Computed values

We ran HSE06 on Fe1 N3 Np1 Rb1 [P-1, triclinic] and found that its theoretical band gap is 1.68 eV.
When Li2 Na2 Ni1 O6 Te1 [C2, monoclinic] is calculated with r²SCAN+U, the ⟨V$_{Bader}$⟩(Na) is 7.1 Å^3, the ⟨V$_{Bader}$⟩(Li) is 3.3 Å^3, the ⟨V$_{Bader}$⟩(Ni) is 9.4 Å^3, the ⟨V$_{Bader}$⟩(Te) is 8.6 Å^3 and the ⟨V$_{Bader}$⟩(O) is 14.3 Å^3.